Simulation summary

Fe2O(CO3)2 in P321 was studied in r2SCAN+U, where its largest spin moment within a sphere equals 3.66 μB, its mean spin splitting in the top 1 eV of filled states equals 0.006 eV, its mean spin splitting in the bottom 1 eV of empty states equals 0.001 eV and its best other order less best altermagnet equals 0.2 meV per magnetic atom.

Within DFT (r2SCAN), Pt₆TaTi in P4/mmm is found to have a largest spin moment within a sphere of 0.51 μB.

Within r2SCAN+rVV10, tetragonal iron(II) sulfide is found to have a largest spin moment within a sphere of 2.93 μB. When FeS (hexagonal) is measured, the ordered moment is 4 μB (for Fe, neutron diffraction).

Zr₂CoNaF₁₁ in C2/m was studied in r2SCAN+U, where its largest spin moment within a sphere equals 2.66 μB.

Within r2SCAN+U, CaMnO3 in I4/mcm is found to have a largest spin moment within a sphere of 2.52 μB and a best other order less best altermagnet of -1.9 meV per magnetic atom. Experiment gives CaMnO3 (orthorhombic perovskite, Pnma) an ordered moment of 2.75 μB (for Mn).

Within DFT (r2SCAN), Cr3P in I-4 is found to have a largest spin moment within a sphere of 2.78 μB, a mean spin splitting in the top 1 eV of filled states of 0.048 eV, a mean spin splitting in the bottom 1 eV of empty states of 0.060 eV, a largest spin polarisation of a current of 20 % and a best other order less best altermagnet of 4.5 meV per magnetic atom.

Pt₁₂CrMg₃ in P4/mmm was studied in DFT (r2SCAN), where its largest spin moment within a sphere equals 3.06 μB.

Ti5Ga3O in P63/mcm was studied in DFT (r2SCAN), where its largest spin moment within a sphere equals 0.38 μB.